First-principles data

Formula	Symmetry	Case	Functional	Remark	Result
monoclinic GePdPtSi	P2₁/m, monoclinic	(0 0 1)-oriented surface, film thickness 6.1 Å	DFT (PBEsol)	doubtful	density of states within about 0.2 eV of the Fermi energy 0.453 states/eV per atom
B2 FeCo	Pm-3m	(110) surface, 11.9 Å film	DFT (PBEsol)	-	density of states within about 0.2 eV of the Fermi energy 0.682 states/eV per atom; spin polarization near the Fermi level -53.57 %; maximum site-projected spin moment 2.827 μB
tetragonal CuO (cupric oxide)	P4₂/mmc, tetragonal	-	PBE+D3	-	density of states within about 0.2 eV of the Fermi energy 0.565 states/eV per atom; ⟨vF⟩ 2.909 10⁵ m/s
L12 Pt₃V	-	(1 1 1)-oriented surface, film thickness 11.3 Å	DFT (PBE)	-	density of states within about 0.2 eV of the Fermi energy 1.126 states/eV per atom; spin polarization near the Fermi level 60.64 %; maximum site-projected spin moment 1.374 μB
orthorhombic Ga (gallium)	Cmce, orthorhombic	(0 1 0)-oriented surface, film thickness 3.9 Å	PBE+D3(BJ)	doubtful	density of states within about 0.2 eV of the Fermi energy 0.366 states/eV per atom
ZrTiNiSi3	Amm2	-	DFT (PBEsol)	-	density of states within about 0.2 eV of the Fermi energy 0.741 states/eV per atom
monoclinic tungsten molybdenum rhenium sulfide (W₂MoReS₈)	Pm, monoclinic	freestanding sheet, 2-layer	rev-vdW-DF2	-	density of states within about 0.2 eV of the Fermi energy 0.497 states/eV per atom
orthorhombic ruthenium nickel tin silicide (RuNiSnSi)	Pmn2₁, orthorhombic	(1 0 0)-oriented surface, film thickness 7.4 Å	r2SCAN meta-GGA	-	density of states within about 0.2 eV of the Fermi energy 0.439 states/eV per atom
VSnS4	C2/m	-	r2SCAN+rVV10	-	density of states within about 0.2 eV of the Fermi energy 0.469 states/eV per atom; spin polarization near the Fermi level 74.85 %; maximum site-projected spin moment 1.226 μB
monoclinic BaN₂ (barium pernitride)	C2/c, monoclinic	(0 1 0)-oriented surface, film thickness 6.5 Å	DFT (PBEsol)	-	density of states within about 0.2 eV of the Fermi energy 0.548 states/eV per atom
WMoSi4	C2/m	(100) surface, 7.9 Å film	DFT (PBEsol)	-	density of states within about 0.2 eV of the Fermi energy 0.555 states/eV per atom
tetragonal Ru₂Al₃ intermetallic	I4/mmm, tetragonal	-	DFT (PBEsol)	-	density of states within about 0.2 eV of the Fermi energy 0.261 states/eV per atom